Computed values

Crystal & Symmetry & System & Functional & Length of the most stretched Cd–S bond at 19.5% tensile strain [Å] & Length of the most stretched Cd–S bond at 20% tensile strain [Å] & Length of the most stretched Cd–S bond at 20.6% tensile strain [Å] & Length of the most stretched Cd–S bond at 21.2% tensile strain [Å] \\
\hline
cadmium sulphide & P6$_{3}$mc & wurtzite, uniaxial tension along [2$\bar{1}$$\bar{1}$0], all other stress components relaxed & r2SCAN & 2.663 & 2.666 & 2.669 & 2.668 \\